{"formula": "Hf6HgBi2", "sg": "P-62m", "xc": "DFT (r2SCAN)", "lattice parameter a [Å]": 7.763, "lattice constant c [Å]": 3.899, "density [g/cm^3]": 13.79, "mean nearest-neighbour distance [Å]": 2.906, "average distance between Bi and its 9 nearest neighbours [Å]": 3.032}
{"formula": "BeTlCl3", "sg": "C2/m", "case": "(110) facet, 20.4 Å film", "xc": "hybrid DFT (HSE06)", "surface energy per unit area [J/m^2]": 0.08}
{"formula": "Zr4Ta2NiGe2", "sg": "Amm2", "xc": "PET-OMat-S (machine-learned potential)", "bulk modulus K [GPa]": 140}
{"formula": "Cs2PtH4", "sg": "P4_2/mnm", "case": "Pt(i)[0] defect, 28-atom cell, from the pure elements", "xc": "DFT (r2SCAN)", "formation enthalpy [eV]": 1.36}
{"formula": "ZrTi2Co6P6", "sg": "Fmmm", "xc": "optPBE-vdW", "magnetic moment [μB/atom]": 0.20}
{"formula": "RuPtP", "case": "(110) thin film, about 8 Å thick", "xc": "hybrid DFT (HSE06)", "calculated E_g [eV]": 0.00}
{"formula": "WMoS2Se2", "sg": "P-6m2", "case": "vanadium at the tungsten position (next to 6 S), 1 in 6", "xc": "rVV10", "calculated energy gap between occupied and unoccupied states [eV]": 0.000}
{"formula": "RaAs2O6", "sg": "P-31m", "case": "v(As)[0] defect, 27-atom cell", "xc": "hybrid DFT (HSE06)", "calculated width of the largest electronic gap close to E_F [eV]": 1.965, "calculated energy gap between occupied and unoccupied states [eV]": 1.500, "total magnetization of the cell [μ_B]": 5, "largest atomic spin magnetic moment [μ_B]": 0.689}
{"formula": "ordered Sr0.25Ca0.75Cu", "sg": "P3m1", "xc": "hybrid DFT (HSE06)", "remark": "doubtful: it includes the strain energy of another functional's geometry", "ΔH_f [eV atom⁻¹]": -0.08}
{"formula": "Ti6Ta2Mo", "sg": "P-3", "case": "(11-20) facet, 7.8 Å film", "xc": "DFT (r2SCAN)", "surface energy per unit area [J/m^2]": 2.22}
{"formula": "beta-RbCrCl3", "case": "(110) facet, 12.0 Å film", "xc": "GAM", "remark": "not the ground state", "largest atomic spin magnetic moment [μ_B]": 3.796}
{"formula": "K2B2Se7", "sg": "P-1", "case": "neutral B-on-Se antisite (site 3 of 4), 44-atom cell", "xc": "DFT (r2SCAN)", "total magnetization of the cell [μ_B]": 1, "largest atomic spin magnetic moment [μ_B]": 0.263}
{"formula": "TaNb2W8", "sg": "C2/m", "xc": "DFT (PBEsol)", "ΔH_f [eV atom⁻¹]": -0.07}
{"formula": "Ni2CuIn2", "sg": "P-3m1", "case": "(10-10) facet, 7.1 Å film", "xc": "hybrid DFT (HSE06)", "remark": "doubtful", "mean density of states in a window of roughly ±0.2 eV centred on E_F [states/eV per atom]": 0.337}
{"formula": "Sr9In3O2", "sg": "P-3m1", "case": "Ca substituting for Sr (12-fold site), 1 in 18", "xc": "DFT (PBEsol)", "mean density of states in a window of roughly ±0.4 eV centred on E_F [states/eV per atom]": 0.778}
{"formula": "GaAl4NAs4", "sg": "Cm", "case": "Se substituting for As (site 1 of 4), 1 in 20", "xc": "r2SCAN+SOC", "remark": "doubtful: it includes the strain energy of another functional's geometry", "substitution energy [eV]": 0.05}